SevenNet-0+D3(BJ) (machine-learned potential) run on Na3InP2O8 [#12] finished: K0 = 77 GPa
HSE06+D3 run on trifluorosilane [#36], at p = 3 GPa finished: cell parameter a = 5.441 Å, lattice constant b = 5.623 Å, unit-cell parameter c = 7.804 Å, mass density = 2.395 g cm⁻³, average nearest-neighbor distance = 1.525 Å, minimum distance from H to its nearest neighbors = 1.445 Å
WC run on NiWF6 [#148] finished: maximum site-projected spin moment = 1.398 μ_B
PBEsol+U run on SrCoO6Cl [#149] finished: theoretical E_gap = 1.2 eV